First-principles data

With PET-OMAD-S (machine-learned potential), we obtain for ordered Ga₀.₇₅Al₀.₂₅As₀.₇₅Sb₀.₂₅ in P3m1 a bulk modulus of 59 GPa.
Calculations on TlCsP₂S₆ in Imm2 with PBEsol yield a bulk modulus of 10 GPa.
With SevenNet-0 (machine-learned potential), we obtain for ZnNiMn₂ in P4/mmm a bulk modulus of 125 GPa.
With MACE-MPA-0 (machine-learned potential), we obtain for ScLuGe₂O₇ in C2 a bulk modulus of 140 GPa.
With PBEsol, we obtain for SnTiS₄ in Imma a bulk modulus of 42 GPa.
With PET-OMat-S (machine-learned potential), we obtain for ordered In₀.₈Al₀.₂P₀.₂As₀.₈ in Imm2 a bulk modulus of 53 GPa.
Calculations on Al₂NiPt in I4/mmm with PBEsol yield a bulk modulus of 178 GPa.
With PBE, we obtain for ordered Si₀.₈₇₅Ge₀.₁₂₅ in P-43m a bulk modulus of 85 GPa.
With PBEsol, we obtain for Mo₂WSi₆ in C222 a bulk modulus of 222 GPa.
Calculations on ordered In₀.₅Al₀.₅P₀.₅As₀.₅ in Pmm2 with PET-OMAD-S+D3(BJ) (machine-learned potential) yield a bulk modulus of 72 GPa.
Calculations on ordered In₀.₅Ga₀.₅As₀.₇₅Sb₀.₂₅ in Amm2 with PET-OMAD-S (machine-learned potential) yield a bulk modulus of 53 GPa.
Calculations on Pd₃Ir in Pm-3m with PET-OMat-S (machine-learned potential) yield a bulk modulus of 191 GPa.